Computed values

compound & space group & case & functional & solution energy of P on the C site [eV] & heat of solution of phosphorus on the carbon sublattice at the solubility limit [eV] & misfit volume of substitutional phosphorus on the carbon sublattice [Å^3] \\
\hline
monoclinic C7 Nb10 & C2/m & phosphorus dissolved at low concentration & DFT-r2SCAN & 0.03 & 2.26 & 9.1 \\
B1 titanium monocarbide & - & phosphorus dissolved at low concentration & DFT-r2SCAN & -0.01 & 1.60 & 10.0 \\
trigonal ordered Hf$_{0.5}$Zr$_{1.5}$C & P$\bar{3}$m1 & phosphorus dissolved at low concentration & DFT-r2SCAN & -2.44 & 1.32 & 8.2 \\
monoclinic C3 Mo2 Ti2 & C2/m & phosphorus dissolved at low concentration & DFT-r2SCAN & 0.81 & 2.43 & 10.1 \\